With harmonic transition-state theory on optB88-vdW//rev-vdW-DF2, we obtain for Ru(acac)2(CO)₂* → Ru(acac)(CO)₂* + acac* (acac = acetylacetonate) on Ru(101̄5) with a preadsorbed Si layer of 5.9 per nm² (1.69 nm² cell, acac: acetylacetonate) (remark: the same calculation in rev-vdW-DF2 missed its lab check on clean surfaces' barriers; DFT didn't follow the whole path; may be too fast, as any rise to the separated fragments isn't counted) a log10 of the forward rate coefficient in s⁻¹ at 200 °C of 5.3, a log10 of the forward rate coefficient in s⁻¹ at 300 °C of 6.7, a log10 of the forward rate coefficient in s⁻¹ at 400 °C of 7.7 and a log10 of the reaction probability per incident gas molecule at 300 °C of 0.0.

With harmonic transition-state theory on optB88-vdW//rev-vdW-DF2, we obtain for MoO₂Cl(ads) → MoOCl(ads) + O(ads) on Si-terminated Mo₃Si(110) at an O precoverage of 8.9 nm⁻² (1.35 nm² cell) (remark: the same calculation in rev-vdW-DF2 missed its lab check on clean surfaces' barriers; the surface itself rearranges; the layer rearranges into a higher form than its reference, and a lower one may exist; the layer has a lower arrangement that the search missed; the barrier may be far too high, as the path may not begin at the reactant's lowest pose) a log10 of the forward rate coefficient in s⁻¹ at 200 °C of 6.0, a log10 of the forward rate coefficient in s⁻¹ at 300 °C of 7.2 and a log10 of the forward rate coefficient in s⁻¹ at 400 °C of 8.1.